The band of the bend of OH bonded to Si (mixed with the rock of CH3 bonded to Si; the lower in wavenumber of 2 such; one mode per cell) at the reacting site after the step O-H* + SiMe3(NMe2) → O-SiMe3* + HNMe2 on α-quartz SiO₂(0001) with 9.7 geminal SiOH/nm² (1.4 nm² supercell) was studied in DFT-PBEsol (remark: not checked against measurements; the product may have lower forms), where its infrared intensity per cell for polarization perpendicular to the surface equals 8.4 km/mol.